DFT results

Formula & Case & Functional & Remark & Areal number density of film Y to electrode Ta contacts [per nm²] & Minimum d(Y–Ta) across the interface (film Y, electrode Ta) [Å] & Average Y–Ta contact length (Y in the film, Ta in the electrode) [Å] \\
\hline
a shorted capacitor of wurtzite Al0.75Y0.25N (0001) between Ta-ended TaC(111) electrodes & 8 cation planes thick, ordered alloy with zigzag chains of the rarer cation, rock-salt TaC strained to fit the film, abrupt single-domain model, at the interface that the polarization points away from & r²SCAN+rVV10 & not checked against measurements; the electrode is strained by up to 6.2% & 8.1 & 3.24 & 3.27 \\